Simulation summary

| compound | system | theory | remark | Bader charge of Rh (ground state) [e] | Bader charge of Rh (with the core hole, counting its charge) [e] |
|---|---|---|---|---|---|
| bare Rh(111) | surface Rh atom (bonded to 9 Rh, and to C and Ga of the adsorbate; 0.2 Å above the adsorbate-free surface's top heavy atom) beside reacted GaEt3 (split into C2H5Ga (on Rh) and 2 × C2H5 (on Rh)), coverage 1.01 per nm² | r2SCAN on r2SCAN+rVV10 geometries | other products may be lower | -0.02 | -0.12 |